Calculated properties

- Ti2PtAl in Immm: r2SCAN magnitude of the Ti spin magnetic moment with spin-orbit coupling 0.64 μB
- Rb3NpPu2S6 in C2/m: r2SCAN+rVV10 magnitude of the Np spin magnetic moment with spin-orbit coupling 3.48 μB, magnitude of the Pu spin magnetic moment with spin-orbit coupling 4.60 μB, total spin magnetic moment with spin-orbit coupling 13.58 μB per formula unit
- CuTa2O6 in Imm2: r2SCAN+U magnitude of the Cu spin magnetic moment with spin-orbit coupling 0.70 μB
- Cs2NpBr4F2 in C2/m: r2SCAN+rVV10 magnitude of the Np spin magnetic moment with spin-orbit coupling 2.38 μB, total spin magnetic moment with spin-orbit coupling 2.87 μB per formula unit
- CoVI6 in C2/m: r2SCAN+U+rVV10 magnitude of the Co spin magnetic moment with spin-orbit coupling 2.56 μB, magnitude of the V spin magnetic moment with spin-orbit coupling 1.98 μB, total spin magnetic moment with spin-orbit coupling 4.68 μB per formula unit
- RbMnSn2Br8 in P-1: r2SCAN+U+rVV10 magnitude of the Mn spin magnetic moment with spin-orbit coupling 4.35 μB
- Mg2TaVO6 in P21/m: r2SCAN+U magnitude of the V spin magnetic moment with spin-orbit coupling 1.52 μB
- Fr2YbInI6 in Fm-3m: r2SCAN+rVV10 magnitude of the Yb spin magnetic moment with spin-orbit coupling 0.30 μB